{"compound": "TS of the protolysis Hf(CH3O)3F(g) + CH3OH(g) → Hf(CH3O)4(g) + HF(g)", "system": "singlet path", "method": "ωB97X-D3(BJ)", "magnitude of the imaginary wavenumber [cm-1]": 94, "Hirshfeld fragment charge (first reactant) [e]": -0.01}
{"compound": "transition state of the gas-phase abstraction Co(Me-amd)2 + CH3 → Co(CH3NC(CH3)NCH2)(Me-amd) + CH4", "system": "triplet path; Me-amd: N,N'-dimethylacetamidinate", "method": "ωB97X-D3(BJ)", "magnitude of the imaginary wavenumber [cm-1]": 1509, "Hirshfeld fragment charge (first reactant) [e]": 0.05, "net spin population on the first reactant fragment": 1.44}
{"compound": "transition state of the gas-phase protolysis MoHCp(CO)3 + HCOOH → Mo(HCOO)Cp(CO)3 + H2", "system": "singlet path", "method": "ωB97X-D3(BJ)", "magnitude of the imaginary wavenumber [cm-1]": 447, "Mo–H bond length (additional bond between the reactants) [angstrom]": 2.16, "Mayer bond order (MBO) of the additional Mo–H bond linking the reactants": 0.15, "Hirshfeld fragment charge (first reactant) [e]": 0.49}
{"compound": "TS1 (ScF2(H2O)-OSc(OH)2(H2O) + HF, Sc–O cleavage, Sc2O3 cluster model, aq.)", "system": "3 further explicit waters, etchant at 1 mol/L, a path on which the metal first binds the new group; at this point: Sc-F forms", "method": "B3LYP-D4/C-PCM", "magnitude of the imaginary wavenumber [cm-1]": 126, "angle between the incoming and leaving groups at the reaction center [deg]": 76}